Computed values

With rMS-RPBEl, we obtain for the (1 0 0) face of InAl4P5 [I-4] (13.1 Å thick film) (remark: doubtful: it includes the strain energy of another functional's geometry) a surface energy of 1.5 J/m².
With DFT-r2SCAN, we obtain for the (1 0 0) face of La3PAs2 [Immm] (8.6 Å thick film) a calculated smallest direct gap of 0.514 eV.
Calculations on Cu3AgTiTe4 [I222] with DFT-HSE06 yield a volume of 25 Å³ per atom.
Calculations on LuSb5TeO12 [P1] with rev-vdW-DF2 yield a formation energy of -1.7 eV per atom.
Calculations on the (11-20) face of FeIr2Pd [R-3m] (6.7 Å thick film) with vdW-DF yield a density of states within about 0.2 eV of the Fermi level of 1.317 states/eV per atom, a spin polarisation near the Fermi level of 4.70 % and a largest spin moment on one atom of 2.934 μB.
With r2SCAN+D3(BJ)-ATM, we obtain for Ti4GaC2S [P-6m2] a volume of 13 Å³ per atom.
Calculations on a Co_Pt center in FePtSb6 [C2/m] (on 1 of 4 sublattice sites) with DFT-r2SCAN yield a lattice constant a of 13.03 Å, a lattice constant b of 9.207 Å, a lattice constant c of 9.211 Å, a mean distance from the doped site to its 6 nearest neighbours of 2.551 Å and a change in volume per atom of -0.929 %.
Calculations on TiNb2C2 [C2/c] with r2SCAN+SOC yield a density of states within about 0.4 eV of the Fermi level of 0.499 states/eV per atom.
With DFT-r2SCAN, we obtain for W2Mo13 [P-1] a density of states within about 0.4 eV of the Fermi level of 0.568 states/eV per atom.
With DFT-PBEsol, we obtain for Ga3NAsSb [Cm] an elastic Debye temperature of 326.8 K.
With DSH, we obtain for AlICl6 [P21] a calculated widest gap near the Fermi level of 4.908 eV and a calculated gap between filled and empty levels of 4.908 eV.
Calculations on the (010) surface of KNa2P [Pmmn] (9.6 Å film) with DFT-r2SCAN yield an electron affinity of 1.9 eV.
Calculations on Mn3Fe8Si5 [Pm-3m] with PBEsol+DMFT yield a largest lasting moment of a d shell in the paramagnet of 2.739 μB and a largest instantaneous moment of a d shell of 3.065 μB.
With DFT-HSE06, we obtain for the (1 1 0) face of Sr5CaZn4 [P4/mmm] (8.2 Å thick film) (remark: doubtful: it includes the strain energy of another functional's geometry) a surface energy of 0.5 J/m².
With rev-vdW-DF2, we obtain for Sr6GeN2 [C2/m] (remark: doubtful: it includes the strain energy of another functional's geometry) a formation energy of -0.6 eV per atom.
Calculations on Bi2Si3O9 [P63/m] with DFT-HSE06 yield a lattice constant a of 6.870 Å and a lattice constant c of 9.618 Å.
Calculations on the (0 1 0) face of RbLiO [Pnma] (8.7 Å thick film) with EV93 yield an ionization energy of 2.3 eV.
With DFT-HSE06, we obtain for the (1 0 0) face of Cu2SiSe3 [Cmc21] (17.2 Å thick film) a calculated smallest direct gap of 2.045 eV.
Calculations on MgGeNb2O8 [Cm] with DFT-r2SCAN yield a calculated widest gap near the Fermi level of 3.637 eV and a calculated gap between filled and empty levels of 3.637 eV.
Calculations on a Cu_Co center in CoHfF6 [Fm-3m] (on 1 of 4 sublattice sites) with r2SCAN+rVV10 yield a net spin moment of the cell of 10 μB and a largest spin moment on one atom of 2.764 μB.
Calculations on an As_S center (next to 1 Hf and 2 Zr) in HfZr3S4Se4 [P3] (on 1 of 12 sublattice sites) with HSE06+D3(BJ) (remark: doubtful: it includes the strain energy of another functional's geometry) yield a substitution energy of 3.1 eV.
With DFT-PBEsol, we obtain for In4GaAs3Sb2 [R3m] a calculated gap between filled and empty levels of 0.000 eV.
With GLLB-SC, we obtain for Sr5N2SeS [Cm] an electron effective mass of 0.34 electron masses.
Calculations on the (110) surface of Pb2CdSeTe2 [C2/m] (12.5 Å film) with HISS yield an ionization energy of 5.3 eV.
Calculations on Hf2TiNi [P4/mmm] with DFT-PBEsol yield an elastic constant C13 of 114.2 GPa, an elastic constant C33 of 153.2 GPa, an elastic constant C44 of 71.53 GPa, a Poisson's ratio (Hill average) of 0.325, a longitudinal speed of sound in a polycrystal of 4.268 km/s and a transverse speed of sound in a polycrystal of 2.174 km/s.
With r2SCAN+rVV10, we obtain for an I_Se center (site 1 of 3) in Rb2Sb2SSe3 [P1] (on 1 of 12 sublattice sites) a calculated widest gap near the Fermi level of 0.806 eV and a calculated gap between filled and empty levels of 0.806 eV.
With DFT-PBEsol, we obtain for the (1 0 0) face of Ruddlesden-Popper Sr2TiO4 (7.7 Å thick film) an ionization energy of 4.1 eV.
With DFT-r2SCAN, we obtain for a Ba_Eu center in EuPt4In [F-43m] (on 1 of 4 sublattice sites) a density of states within about 0.4 eV of the Fermi level of 1.136 states/eV per atom, a spin polarisation near the Fermi level of 68.92 %, a net spin moment of the cell of 19.99 μB and a largest spin moment on one atom of 6.712 μB.
Calculations on a Pt_Au center in Ta2AuAl [Immm] (on 1 of 9 sublattice sites) with optPBE-vdW yield a density of states within about 0.4 eV of the Fermi level of 0.617 states/eV per atom.
With DFT-HSE06, we obtain for a Sb_Te center (5-fold site) in FeCr2Te4 [C2/m] (on 1 of 16 sublattice sites) a density of states within about 0.4 eV of the Fermi level of 0.178 states/eV per atom, a spin polarisation near the Fermi level of 50.78 %, a net spin moment of the cell of 33.6 μB and a largest spin moment on one atom of 3.442 μB.
With r2SCAN+SOC, we obtain for a neutral H interstitial in Cd7HgSe7Te [P3m1] (48-atom cell, from the pure elements) (remark: doubtful: it includes the strain energy of another functional's geometry) a formation energy of 1.9 eV.
With DFT-r2SCAN, we obtain for V substituting for Fe (site 2 of 2) in FeSi2 [Cmce] (1 in 16) a lattice constant a of 9.845 Å, a lattice constant b of 7.730 Å, a lattice constant c of 7.787 Å, a mean distance from the doped site to its 8 nearest neighbours of 2.457 Å and a change in volume per atom of 1.063 %.